Computed values

Formula, Symmetry, System, Theory, Remark, Result
In5Al, Fmmm, "Al_In^{0} center (10-fold site), In-rich limit, 24-atom supercell", PET-OMAD-S (machine-learned potential), -, formation energy E_f -0.19 eV
ordered WSe1.5Te0.5, P2/m, "As_Te center, 1 of 4 replaced", r2SCAN+D3(BJ), "doubtful: the moment doesn't fit the electron count, so bands are partly filled on this k-mesh", total magnetic moment per cell 0.656 μB; maximum spin magnetic moment on a single atom 0.121 μB
MgLa2Rh4Si3, P-4m2, "v_Si^{0} center (5-fold site), vs. pure elements, 30 atoms/cell", r2SCAN+rVV10, doubtful: it includes the strain energy of another functional's geometry, formation energy E_f 3.43 eV
Na4SnSe4, P-421c, -, DFT (PBEsol), -, computed minimum direct band gap 1.458 eV
SnPt2Se6, P-31m, "sheet, 2 layers", mBEEF, -, electron effective mass 1.41 m0
CrHfCN, P3m1, -, r2SCAN meta-GGA, doubtful, average DOS within approximately ±0.4 eV of the Fermi level 0.217 states/eV per atom; DOS spin polarization near EF 51.41 %
NbV5IrAu, Pmm2, -, r2SCAN meta-GGA, -, crystallographic density Dx 10.60 g/cm3; mean NN distance 2.452 Å; unit-cell edge length a 4.862 Å; cell parameter along the b axis 4.867 Å; cell parameter along the c axis 4.877 Å; average nearest-neighbor distance around V (CN = 14) 2.827 Å
Pt2SnBi(11-20), P-6m2, 8.5 Å thin film, HSE06 hybrid DFT, -, electron work function 4.52 eV
Fe7Co, P-6m2, "(11-20) surface, 4.9 Å film", HSE06 hybrid DFT, doubtful, computed energy gap 0.00 eV
ScHfSn, -, "film with its surfaces parallel to the (100) planes, ~8 Å slab cut parallel to {110} of the tetragonal parent structure, with Lu occupying the outermost Sc sites", HSE12, -, average DOS within approximately ±0.2 eV of the Fermi level 0.662 states/eV per atom
TaRu6Al5, Cmmm, "neutral Ru vacancy (next to 7 Al, 6 Ru and 1 Ta), 36-atom cell, from the pure elements", r2SCAN meta-GGA, -, formation energy E_f 2.11 eV
RuB, Immm, "(010) surface, 7.4 Å film", r2SCAN meta-GGA, -, mean NN distance 1.935 Å; slab thickness d between the centres of the outermost atoms 6.480 Å; shortest interatomic distance 1.720 Å